RuRh$_{5}$ (Cmmm)
functional: DFT (r2SCAN)
shear modulus: 175 GPa
Young's modulus: 437 GPa